Computed values

| Formula | System | Theory | Remark | Binding energy of occupied level 20 counted down from the HOMO, degenerate levels counted once [eV] | Binding energy of occupied level 21 counted down from the HOMO, degenerate levels counted once [eV] | Binding energy of occupied level 22 counted down from the HOMO, degenerate levels counted once [eV] | Binding energy of occupied level 23 counted down from the HOMO, degenerate levels counted once [eV] | Binding energy of occupied level 24 counted down from the HOMO, degenerate levels counted once [eV] |
|---|---|---|---|---|---|---|---|---|
| gaseous Si(nPr)(OMe)3 | name: trimethoxy(propyl)silane | G0W0@ωB97X-D3(BJ)//ωB97X-D3(BJ) | not checked against measurements | 22.2 | 22.8 | 24.8 | 30.9 | 31.6 |